Computed values

Task: estimate the r²SCAN+rVV10 result for the etch step *WO + *Cl → WOCl(g) (the W is an adatom, and takes Cl from the terrace) on W(110) bearing 3.5 terrace Cl per nm² (surface unit cell of 1.13 nm²) (remark: not checked against measurements; the open-shell product is less sure).
Answer: E_rxn to the isolated products 5.88 eV, E_des of the gaseous product 6.66 eV and desorption energy of the gaseous product from its lowest adsorbed form found 6.73 eV

Task: estimate the optB88-vdW//rev-vdW-DF2 result for SiHF2(a) → SiHF(a) + F(a) on the Rh(211) facet (remark: not checked against measurements).
Answer: reaction energy E_rxn, non-interacting separate adsorbates 0.17 eV

Q: What does RPBE//r²SCAN+rVV10 give for the etch step *GeF + *O + HF(g) + H2O(g) → *GeF-F + *O-H + H2O(g) (HF splitting its H-F bond over GeF and O, with H2O as the proton's relay) on fluorinated rutile GeO2(110), with 5.6 terminal F and 5.6 bridging F per nm² (1.07 nm² cell) (remark: not checked against measurements; other bonds change too; sensitive to the slab's thickness)?
A: The reaction energy from the separated reactants to the separated products is 0.55 eV, the reaction energy before product desorption, relative to the separated reactants is 0.92 eV and the E_des of the gaseous product is -0.38 eV.

Task: estimate the r²SCAN+rVV10//rev-vdW-DF2 result for the reaction HCOOH* → COOH* + H* on Ru(0001) (remark: not checked against measurements).
Answer: reaction energy E_rxn, non-interacting separate adsorbates -0.86 eV

Task: estimate the r²SCAN+rVV10//rev-vdW-DF2 result for Al(CH3)F2* → AlF2* + CH3* on Al-terminated Al3Ta(110) (remark: this method puts whole depositions too far uphill).
Answer: reaction energy E_rxn, non-interacting separate adsorbates 1.00 eV

Q: What does optB88-vdW//rev-vdW-DF2 give for Al(C2H5)2F* → Al(C2H5)F* + C2H5* on Al-terminated RuAl(100) (remark: this method puts whole depositions too far uphill)?
A: The reaction energy E_rxn, non-interacting separate adsorbates is 0.37 eV.

Q: What does r²SCAN+rVV10//rev-vdW-DF2 give for the reaction SiHCl2* → SiHCl* + Cl* on Si-terminated ZrSi2(021) (axes c < a < b) (remark: not checked against measurements)?
A: The reaction energy E_rxn, non-interacting separate adsorbates is -0.68 eV.

Q: What does RPBE//rev-vdW-DF2 give for SiBrN(CH3)2* → N(CH3)2* + SiBr* on Si-terminated NbSi2(10-12) (remark: not checked against measurements)?
A: The reaction energy E_rxn, non-interacting separate adsorbates is -0.41 eV.

Task: estimate the r²SCAN+rVV10//rev-vdW-DF2 result for the reaction Mo(NH2)Cl* → Mo(HCl)(NH)* on Mo/N-terminated β-Mo2N(001) (remark: this method puts whole depositions too far uphill; the program warned about an electronic state).
Answer: reaction energy E_rxn, non-interacting separate adsorbates 2.76 eV

Q: What does rev-vdW-DF2//r²SCAN+rVV10 give for the reaction [C4H9S]* + Ru(EtCp)2 → EtCp* + [C4H9S]Ru(EtCp) (Ru(EtCp)2 = bis(ethylcyclopentadienyl)ruthenium) at a full inhibitor layer of butanethiol (bound by BuSH + OH* → C4H9S* + H2O; 3.0 per nm²) on hydroxylated monoclinic ZrO2(-111), with 4.5 bridging OH per nm² (1.33 nm² cell) (remark: not checked against measurements)?
A: The reaction energy from the separated reactants to the separated products is 3.05 eV.

Q: What does r²SCAN+rVV10//rev-vdW-DF2 give for the reaction Pt(CH2CHCH2)2* + H* → Pt(CH2CHCH2)* + CH3CHCH2* on Si-terminated PtSi(011) (axes b < a < c) (remark: this method puts whole depositions too far uphill)?
A: The reaction energy E_rxn, non-interacting separate adsorbates is -0.05 eV.

Task: estimate the optB88-vdW//rev-vdW-DF2 result for the reaction SiH3Cl* → SiH2Cl* + H* on Si-terminated tetragonal MoSi2(112) precovered with 12.1 O per nm² (1.24 nm² cell) (remark: not checked against measurements; the surface itself rearranges; the layer has a lower arrangement that the search missed; may include a further rebuilding of the surface).
Answer: reaction energy E_rxn, non-interacting separate adsorbates -0.06 eV

Q: What does r²SCAN+rVV10//rev-vdW-DF2 give for the reaction MoF4* → MoF3* + F* on Mo(110) (remark: this method puts whole depositions too far uphill)?
A: The reaction energy E_rxn, non-interacting separate adsorbates is -0.07 eV.

Q: What does r²SCAN+rVV10//rev-vdW-DF2 give for the dissociation step *CNC → *CN + *C on the (111) facet of Ni (remark: not checked against measurements)?
A: The reaction energy E_rxn, non-interacting separate adsorbates is -0.66 eV.

Q: What does r²SCAN+rVV10//rev-vdW-DF2 give for the reaction H2O* + O* → 2 OH* on Co(0001) (remark: not checked against measurements)?
A: The reaction energy E_rxn, non-interacting separate adsorbates is -0.84 eV.

Task: estimate the r²SCAN+rVV10//rev-vdW-DF2 result for the reaction Al(CH3CH(CH2)CH3)2* + TiCl4* → Al(CH3CH(CH2)CH3)2Cl* + TiCl3* on Al-terminated γ-TiAl(110) (remark: this method puts whole depositions too far uphill; the energy of spin polarization is rev-vdW-DF2's; the slab's lower magnetic state isn't used).
Answer: reaction energy E_rxn, non-interacting separate adsorbates 0.36 eV